C11H11Br2N2Sb (space group P21/m), 121Sb Mössbauer spectrum by r²SCAN+rVV10 → isomer shift against InSb (Sb) -5.22 mm/s, quadrupole coupling (Sb) 30.30 mm/s, field gradient Vzz (Sb) -69.1 ×10²¹ V/m², field gradient's asymmetry (Sb) 0.03
tetragonal Sr8ZnBi5 (space group I-4, #82) by r²SCAN+rVV10 → resistivity times mean free path along worst axis 288 ×10⁻¹⁶ Ω m², spin polarisation of current 100 %
Ba2RhTeO6 (space group R-3m) by HSE06 hybrid DFT → theoretical band gap 1.5 eV
monoclinic IrBiP (space group P21/c, #14) by r2SCAN meta-GGA → volume 20 Å³/atom
monoclinic Gd2Ag2TeSe3 (space group Cm, #8) by r²SCAN+rVV10 → hole mass (along [101]) 0.45 m_e, hole mass (along b) 0.54 m_e, hole mass (at 22° from c) 0.57 m_e
monoclinic Pd8In2Sn (space group C2/m, #12) by r2SCAN meta-GGA → volume 16 Å³/atom
triclinic C14H16Cl2N2O6 (space group P-1, #2) by r²SCAN+rVV10 → electron mass (along a) 12 m_e
monoclinic Cs2Ca3Cl8 (space group C2/m, #12) by r²SCAN+rVV10 → mean electron mass 0.53 m_e
monoclinic LiSn(NH2)3 (space group P21/c, #14) by r²SCAN+rVV10 → elastic constant (C44) 8.5 GPa, elastic constant (C55) 11.2 GPa, elastic constant (C66) 8.5 GPa, elastic constant (C15) -3.0 GPa, elastic constant (C25) -4.8 GPa, elastic constant (C35) -0.2 GPa
C14H10BrNO2 (space group P-1) by r²SCAN+rVV10 shifted to the HSE06 gap → refractive index at 589 nm (at 44° from a) 1.72, refractive index at 589 nm (at 37° from b) 1.87, refractive index at 589 nm (at 53° from b) 2.04
monoclinic C11H11N3 (space group C2, #5) by r²SCAN+rVV10 → mean Bader basin volume (C) 10.5 Å³, mean Bader basin volume (H) 5.7 Å³, mean Bader basin volume (N) 15.3 Å³
orthorhombic ScRu3Ga2 (space group Cmmm, #65) by r2SCAN meta-GGA → bulk modulus 188 GPa
tetragonal Cd3In4Cl10 (space group I4/mmm, #139) by r²SCAN+rVV10 → band centre from the valence band top (filled shells, Cl 3p) -2.15 eV
padmaite (BiPdSe) by r2SCAN meta-GGA → interband ε2 (3 eV) 18, interband ε2 (5 eV) 5.3
monoclinic CaIn2I8 (space group C2/m, #12) by r²SCAN+rVV10 → mean Bader charge (Ca) 1.52 e, mean Bader charge (In) 1.15 e, mean Bader charge (I) -0.48 e
rhombohedral Li3PaNp3S8 (space group R-3m, #166) by HSE06 hybrid DFT → theoretical least direct gap 1.48 eV
FePt12Ga3 (space group P4/mmm) by r2SCAN meta-GGA → sizes of spin moments (with spin-orbit coupling, Fe) 3.62 μB
tetragonal Mg4In10Ga (space group I4/m, #87) by r2SCAN meta-GGA → electrons per atom (filled shells, Ga 4p) 2.2, band centre from the Fermi level (filled shells, Ga 4p) -3.95 eV
tetragonal Mg4Pd5Pt4 (space group I4/m, #87) by r2SCAN meta-GGA → interband ε2 (3 eV) 11, interband ε2 (5 eV) 5.5
Ti6GaAl5 (space group P2/m) by r2SCAN meta-GGA → electrons per atom (filled shells, Ti 3d) 3.0, band centre from the Fermi level (filled shells, Ti 3d) -1.48 eV, electrons per atom (filled shells, Ga 4s) 1.1, band centre from the Fermi level (filled shells, Ga 4s) -7.00 eV, electrons per atom (filled shells, Ga 4p) 2.5, band centre from the Fermi level (filled shells, Ga 4p) -3.14 eV
hexagonal HfTiCAs (space group P63mc, #186) by r2SCAN meta-GGA → plasma frequency 4.25 eV, rms Fermi velocity 3.91 ×10⁵ m/s, resistivity times mean free path 11.5 ×10⁻¹⁶ Ω m², lowest plasma frequency 3.20 eV, highest plasma frequency 4.69 eV, resistivity times mean free path along best axis 9.52 ×10⁻¹⁶ Ω m²
monoclinic K(NH3)OH (space group C2/m, #12) by r2SCAN meta-GGA → r2SCAN gap without the coupling 4.53 eV
rhombohedral SrPa(BO3)2 (space group R-3, #148) by r²SCAN shifted to the HSE06 gap → onset of direct absorption at 1 per μm 3.80 eV, theoretical onset above band gap 0.78 eV, onset of direct absorption at 10 per μm 5.16 eV, direct absorption at 589 nm 0.00 per μm, efficiency of an ideal solar cell 0.5 μm thick by direct absorption 0.9 %
hexagonal Ba2SrSi6 (space group P6/mmm, #191) by r2SCAN meta-GGA → quadrupole coupling size (Sr) 11.3 MHz, highest NQR line (Sr) 1.88 MHz, field gradient Vzz (Si) -3.16 ×10²¹ V/m², field gradient's asymmetry (Si) 0.17